Within r²SCAN + dilute-defect thermodynamics, Ru2Al3 (space group I4/mmm) (off-stoichiometric, +0.2 at.% Al) (remark: this method missed its lab check on diffusion in compounds; a lower path may exist; uses lower magnetic states in which it wasn't relaxed) is found to have an in-plane (basal) effective diffusion activation energy for interstitial Ru at 300 °C, sum of formation and migration energies of 7.75 eV.